tetragonal Cs4FrHBr4 (I4/m) was studied in AM05 (remark: doubtful: it includes the strain energy of another functional's geometry), where its Fr5HBr4–Cs5HBr4 mixing energy (I4/m endmembers as reference) equals 0.411 meV/atom.